DFT results

Calculations on an interstitial nitrogen atom in Si-I (q = 0, point group Cs) with PBEsol at r2SCAN's lattice yield a mean distance from N to 3 Si neighbours (for the defect's N, 64-site cell, one k-point) of 1.759 Å.